Simulation summary

With PBE, we obtain for CrMnP (chromium manganese phosphide) (space group P-62m) a crystal density of 6.38 g/cc, a decomposition energy ΔE_d (compound minus competing phases) of 80 meV atom⁻¹, a cohesion energy of 4.27 eV/atom and an electronic density of states at the Fermi level N(E_F) of 0.59 per eV per atom. With PBEsol+DMFT at 600 K, paramagnetic, we obtain for KNaNi2O4 (potassium sodium nickel oxide) (space group C2/m) (double counting: following, kelvin: 600) a DMFT band gap in the paramagnetic phase of 0.3 eV, a largest PM-state long-lived site magnetic moment along one axis calculated with DMFT of 1.0 Bohr magnetons and a largest DMFT instantaneous on-site magnetic moment (z component) of 1.36 Bohr magnetons. Calculations on SmAsO4 (space group I41/amd) (temperature: 1200) with PET-OMat corrected by r²SCAN yield a thermal expansion anisotropy (α_max − α_min along the cell axes) from 300 K to 1200 K in MD with a DFT-corrected potential of 3.6 ×10⁻⁶ K⁻¹ and a magnitude of the mean linear thermal expansion coefficient from 300 to 1200 K of 6.2 ×10⁻⁶ K⁻¹. Calculations on Ir3AgZn4 (space group Im-3m) with r²SCAN yield a cell volume per atom of 14 Å3/atom. With r²SCAN, we obtain for BaFe(CO3)2 (space group R-3) a ΔE_f of -1.9 eV/atom. With r²SCAN, we obtain for ScZr2H5 (space group P3m1) a cell volume per atom of 10 Å3/atom. With HSE06, we obtain for Na2SrCdAs2 (sodium strontium cadmium arsenide) (space group Pmc21) a calculated energy band gap of 0.7 eV. Calculations on CrWF6 (chromium tungsten fluoride) (space group C2/m) with r²SCAN+U yield a crystal density of 5.21 g/cc and a decomposition energy ΔE_d (compound minus competing phases) of 14 meV atom⁻¹. Calculations on lithium cyanate (space group R3m) with r²SCAN yield a crystal density of 1.89 g/cc, a decomposition energy ΔE_d (compound minus competing phases) of 104 meV atom⁻¹ and a cohesion energy of 5.28 eV/atom. With r²SCAN, we obtain for K2Mo3Se7 (space group P321) a ΔE_f of -0.8 eV/atom. With r²SCAN, we obtain for Mn3Cu4Au2Al3 (space group P-3m1) a magnetic moment of 1.0 μB per atom. With r²SCAN+U, we obtain for NaFe2O3 (sodium iron oxide) (space group P21) a calculated direct gap E_g^dir of 1.76 eV.